DFT results

(11-20) yttrium fluoroselenide surface [P63/mmc, no. 194], 7.9 Å film
functional: DFT-PBEsol
CBM depth below vacuum: 3.43 eV

Ti2In5, (100) slab, about 10 Å thick, with Cd for the outermost In
functional: DFT-PBEsol
computed electronic band gap: 0.00 eV

UAl3 [Pm-3m], neutral Al vacancy, 32-atom cell
functional: DFT-PBEsol
near-Fermi-level density of states (DOS, window half-width ≈ 0.4 eV): 1.516 states/eV per atom
total magnetic moment per cell: 0.000 μB
largest local magnetic moment (spin contribution): 1.938 μB

CaRh6As4 [P-6m2], Sn substituting for As (9-fold site), 1 in 12
functional: SG4
remark: doubtful: it includes the strain energy of another functional's geometry
substitution energy E_sub: 0.60 eV